Computed values

With r²SCAN+rVV10, we obtain for the band of the antisymmetric B-H stretch of BH3 bonded to Si (2 modes per cell) at the reacting site after the step B2H6(g) → BH3* + BH3(g) (at an adatom and the nearest rest atom (bare Si and bare Si)) on clean Si(111)-2×2 with adatoms (simulation cell of 1.5 nm²) (remark: not checked against measurements; this method's intensities are noisy on Si and Ge, and weak ones by twofold or more; the product may have lower forms) an IR band intensity per simulation cell (electric field along the surface normal) of 0.4 km/mol.
Calculations on the band of the bend of OH bonded to Si (mixed with the Si-O stretch of OH bonded to Si; motion of the slab's own bonds; the higher in wavenumber of 2 such; one mode per cell) at the reacting site before the step O-H* + SiMe3Cl → O-SiMe2Cl* + CH4 on a-SiO<sub>2</sub> with 4.1 surface OH sites per nm² (simulation cell of 1.5 nm²) with rev-vdW-DF2 (remark: not checked against measurements; one small patch, and a learned potential made the glass; less sure, as it couples to atoms that were held) yield an IR band intensity per simulation cell (electric field along the surface normal) of 87 km/mol.